Computed values

Q: What does RPBE give for P substituting for Al at the Σ5 (310)[001] symmetric tilt grain boundary in IrAl with the CsCl structure (one solute per 0.85 nm² of boundary area) (remark: not checked against measurements)?
A: The segregation energy from a substitutional site in bulk IrAl (negative if bound) (most stable site) is -1.87 eV.

Q: What does r²SCAN give for S substituting for Ir at the metastable form of the coincidence interface of IrAl(110) with O-terminated α-quartz SiO2(0001) (1 solute per 1.27 nm², 10:6 surface unit cell match, twist angle 0°, SiO₂ strain 1.4% and -0.6%) (remark: not checked against measurements; an idealized interface, with no sites tried inside the SiO2; the partner has distorted; the clean interface may be only metastable; the host has moments that may be an artifact)?
A: The segregation energy from a substitutional site in bulk IrAl (negative if bound) (most stable site) is -5.08 eV.